| crystal | space group | case | theory | remark | result |
|---|---|---|---|---|---|
| orthorhombic InScSe3Zn | Cmcm | +1% (010) biaxial strain | r2SCAN+rVV10 | - | energy relative to the unstrained structure 1.349 meV per atom; mean biaxial stress (tension positive) 0.883 GPa |
| monoclinic AlPdTe4 | C2/m | -0.8% (001) biaxial strain | HSE06 hybrid DFT | - | average volume per atom 25.7 Å³ per atom |
| cubic Cu4RhZn | F-43m | - | HSE06 hybrid DFT | - | polycrystalline Poisson's ratio ν (Hill average) 0.350; polycrystalline longitudinal elastic wave velocity vl 4.707 km/s; shear sound speed (polycrystalline) 2.263 km/s; Debye temperature (elastic) 324.2 K |
| trigonal AlAsIn2P2 | P3m1 | - | GFN1-xTB (tight binding) | without LO-TO splitting | highest Γ-point phonon frequency 409 cm^-1 |
| trigonal C4MoSi2W | P3m1 | uniaxial strain ε = +2% along [0001] | DFT (PBEsol) | - | wavenumber of the lowest-lying optical phonon at the Brillouin zone centre (negative if imaginary) 67.31 cm^-1 |
| trigonal Se4Sn3Te2 | P-3m1 | cell parameters taken from Pt3Se4Te2 | r2SCAN+rVV10 | - | mean nearest-neighbour (NN) spacing 2.716 Å; avg. NN distance at the Sn site (6 neighbors) 2.736 Å |
| AuNi2Si | I4/mcm | - | r2SCAN-L | doubtful: it includes the strain energy of another functional's geometry | enthalpy of formation -0.12 eV/atom |
| HfTa2Zr3N6 | P-6m2 | - | r2SCAN+SOC | - | enthalpy of formation -1.64 eV/atom |
| monoclinic Hg3S2Se2Zn | C2 | - | Stillinger-Weber (force field) | - | shear sound speed (polycrystalline) 1.804 km/s; Debye temperature (elastic) 205.5 K |
| monoclinic Bi2O7Te2 | C2/m | - | HSE06 hybrid DFT | - | average electron effective mass 0.68 m_0 |
| tetragonal CoNb4PdTi6 | I4/mmm | +1% (110) biaxial strain | HSE06 hybrid DFT | - | mean density of states in a window of roughly ±0.4 eV centred on EF 0.997 states/eV per atom; energy relative to the unstrained structure -1.290 meV per atom; mean biaxial stress (tension positive) -0.950 GPa |
| TiMoNiAl | F-43m | - | SOGGA11 | without LO-TO splitting | highest Γ-point phonon frequency 288 cm^-1 |
| Ag4LiI5 | R-3m | - | DFT (PBEsol) | - | wavenumber of the lowest-lying optical phonon at the Brillouin zone centre (negative if imaginary) 22.73 cm^-1 |
| tetragonal F4H2KTl | I422 | - | vdW-DF2 | - | average electron effective mass 0.95 m_0 |
| orthorhombic GaTi5 | Cmmm | - | SevenNet-0 (machine-learned potential) | doubtful: it relaxed to a cell whose proportions differ from the given one's by over 8% | shear modulus (VRH average) 10.58 GPa; Hill-averaged Young's modulus 30.79 GPa; polycrystalline Poisson's ratio ν (Hill average) 0.456; polycrystalline longitudinal elastic wave velocity vl 5.030 km/s; shear sound speed (polycrystalline) 1.437 km/s; Debye temperature (elastic) 190.8 K |
| rhombohedral Be3HgS2Te2 | R3m | - | PET-OMat-S (machine-learned potential) | - | average volume per atom 23.7 Å³ per atom |